First-principles data

tetragonal Ga3P2As (100) surface in I-4m2, 7.7 Å thick film / DFT-LDA / ionization potential 5.32 eV
monoclinic Ga3Al2P4As (010) surface in Cm, 5.8 Å thick film / WC / ionization potential 5.46 eV
gallium mononitride, slab model of the (110) surface, thickness ~10 Å, Al replacing the outermost Ga atoms / GGA-PBE / ionization potential 5.47 eV
tetragonal tungstia (100) surface in P4/ncc, 7.9 Å thick film / HSE / ionization potential 9.70 eV